orthorhombic Ga2AlB2N5 (space group Imm2, No. 44), at 6 GPa
functional: r²SCAN+rVV10
first-shell Al bond distance (max.): 1.863 Å
volume change: -2.238 %

rhombohedral Ba2Mg3Al (space group R-3m, No. 166)
functional: HSE06
elastic stiffness coefficient c33: 47.32 GPa
elastic stiffness coefficient c44: 16.93 GPa
polycrystalline Poisson's ratio ν (Hill average): 0.241
longitudinal sound velocity vl (polycrystalline): 3.824 km s⁻¹
transverse wave speed cT in a polycrystalline solid: 2.234 km s⁻¹
elastic Debye temperature θD: 232.9 K

tetragonal Au5InAl4 (space group P4/mmm, No. 123)
functional: PBEsol
remark: without LO-TO splitting
maximum zone-center phonon frequency (no LO-TO splitting): 278 cm^-1

tetragonal Sr2IrH5 (space group I4mm, No. 107)
functional: r2SCAN
atomic volume: 13.9 Å³/atom

orthorhombic SiH3Cl (space group Pmn21, No. 31)
functional: AFQMC
cohesive energy (E_coh): 3.022 eV per atom

monoclinic KNaAl2Po3Te (space group C2, No. 5)
functional: PBEsol
electron band mass: 0.27 m_0

tetragonal YNbO4, +1.5% uniaxial strain along [001], other dimensions held
functional: r2SCAN
lowest zone-centre optic mode frequency (negative when imaginary): 106.7 cm^-1
one-third of the trace of the high-frequency dielectric tensor: 4.381
long-wavelength refractive index n∞ averaged over polarisation directions: 2.093
birefringence (ne − no): -0.063

orthorhombic GaB4N4Sb (space group Imm2, No. 44)
functional: r²SCAN+SOC
atomic volume: 9.3 Å³/atom

tetragonal Ba2Mg (space group I4/mmm, No. 139)
functional: PBEsol
mass density: 3.568 g/cc
mean nearest-neighbour distance: 3.684 Å
unit-cell edge length a: 4.328 Å
lattice parameter c: 14.86 Å
average Mg-site bond length (8 nearest neighbors): 3.684 Å

ilmenite CdSnO3 (space group R-3, No. 148)
functional: PBEsol
remark: doubtful
total (electronic + ionic) dielectric constant: 12.8

NiIr5 (space group P-6m2), on the lattice of NiCu5
functional: HSE06
calculated band-gap energy: 0.00 eV

tetragonal Pd2AuCu3 (space group P4/mmm, No. 123)
functional: HISS
near-Fermi-level density of states (DOS, window half-width ≈ 0.2 eV): 0.169 states/eV per atom

orthorhombic NbVW (space group Imma, No. 74)
functional: r²SCAN+SOC
atomic volume: 16.2 Å³/atom

trigonal RbNaTeCl6 (space group P312, No. 149)
functional: r2SCAN
mass density: 2.471 g/cc
mean nearest-neighbour distance: 2.669 Å
unit-cell edge length a: 7.003 Å
lattice parameter c: 7.101 Å
average Cl-site bond length (2 nearest neighbors): 2.675 Å

tetragonal IrRh (space group I41/amd, No. 141)
functional: r2SCAN
unit-cell edge length a: 3.820 Å
lattice parameter c: 7.639 Å
mass density: 17.59 g/cc
mean nearest-neighbour distance: 2.701 Å

FeSi2 (space group Fm-3m)
functional: GW (G₀W₀@PBE)
calculated band-gap energy: 0.00 eV
measured: FeSi2 (β, Cmce): band gap 0.89 eV (direct, optical absorption)

monoclinic In3AlS6 (space group Cm, No. 8)
functional: HSE06+D3
atomic volume: 22.8 Å³/atom

CsKPbF6 (space group P3m1), -3% biaxial strain in the (0001) plane
functional: r2SCAN
atomic volume: 17.7 Å³/atom

monoclinic Ag2MgSnS3Se (space group Cm, No. 8)
functional: PBEsol
calculated band-gap energy: 0.28 eV

ZnPd2Cu (space group Fm-3m)
functional: r2SCAN
remark: without LO-TO splitting
maximum zone-center phonon frequency (no LO-TO splitting): 210 cm^-1

tetragonal NaIn2SbTe2 (space group I-4m2, No. 119)
functional: PBEsol
lowest zone-centre optic mode frequency (negative when imaginary): 26.96 cm^-1

BaLaAgS2Se (space group Cmcm)
functional: PBEsol
directionally averaged hole effective mass (harmonic mean): 0.553 m_0

Rh3Mg2In (space group P4/mmm)
functional: MS-PBEl
remark: doubtful: it includes the strain energy of another functional's geometry
E_form: -0.47 eV per atom

rhombohedral TiSiCSn (space group R3m, No. 160)
functional: PET-OMat-S (machine-learned potential)
remark: without LO-TO splitting
maximum zone-center phonon frequency (no LO-TO splitting): 825 cm^-1

orthorhombic Cr3WSi8 (space group C222, No. 21)
functional: HSE06
remark: doubtful: the cell and its end members may not have kept one structure
mixing enthalpy with respect to Fddd CrSi2 and Fddd WSi2: 18.57 meV per atom

tetragonal TiPtCuZn (space group I-4m2, No. 119)
functional: r²SCAN+rVV10
remark: doubtful: it includes the strain energy of another functional's geometry
E_form: -0.55 eV per atom

cubic PtPb2 (space group Fm-3m, No. 225)
functional: PBEsol
B0: 84 GPa

trigonal LaMnBiO6 (space group P312, No. 149)
functional: B1WC
remark: not the ground state
atomic volume: 13.5 Å³/atom

rhombohedral Mg6HgO7 (space group R-3m, No. 166)
functional: r2SCAN
atomic volume: 9.9 Å³/atom

trigonal InGaTe (space group P3m1, No. 156)
functional: r2SCAN
atomic volume: 27.5 Å³/atom

hexagonal Nb4AuZnC2 (space group P-6m2, No. 187)
functional: r2SCAN
mass density: 9.257 g/cc
mean nearest-neighbour distance: 2.353 Å
unit-cell edge length a: 3.150 Å
lattice parameter c: 13.73 Å
average Zn-site bond length (12 nearest neighbors): 3.004 Å

orthorhombic Li4AuNI2 (space group Immm, No. 71)
functional: PET-MAD-S 1.6 (machine-learned potential)
lowest zone-centre optic mode frequency (negative when imaginary): -57.66 cm^-1